Computed values

compound  space group  theory  result
Mg<sub>6</sub>Sn<sub>2</sub>Ge  P-3m1  r²SCAN  electron mass (in the ab plane) 0.23 m_e; electron mass (along c) 0.82 m_e
Li4Ce3PaSe8  R-3m  r²SCAN  nearest neighbours (Li–Se) 2.87 Å; nearest neighbours (Pa–Se) 2.91 Å; nearest neighbours (Ce–Se) 2.97 Å
LiTcF<sub>5</sub>  C2/c  r²SCAN  hole mass (along a) 9.3 m_e; hole mass (along b) 12 m_e
CsCaAsS<sub>4</sub>  P2<sub>1</sub>/m  r2SCAN+rVV10  mean Bader basin volume (Cs) 38.0 Å³; mean Bader basin volume (Ca) 13.9 Å³; mean Bader basin volume (As) 13.6 Å³; mean Bader basin volume (S) 32.3 Å³